| Crystal | Space group | Theory | Remark | Bulk modulus [GPa] |
|---|---|---|---|---|
| Ga3BN2P2 | P3m1 | MACE-MPA-0 (machine-learned potential) | - | 80 |
| ordered Sn0.5Ge0.25Si0.25 | Pmm2 | SevenNet-0 (machine-learned potential) | doubtful: it relaxed to a cell whose proportions differ from the given one's by over 8% | 48 |
| CsRb2KI4 | Cmmm | DFT-LDA | - | 18 |
| VTaC | P2_1/m | GGA-PBEsol | - | 242 |
| Sn3S5Se | Cm | PET-MAD-S 1.6+D3(BJ) (machine-learned potential) | - | 39 |
| Rb4TeSeS4 | Cm | GGA-PBEsol | - | 18 |
| ZrTa5Pt2 | P-4m2 | EAM (force field) | - | 174 |
| TlSiTe3 | P-31m | rVV10 | - | 29 |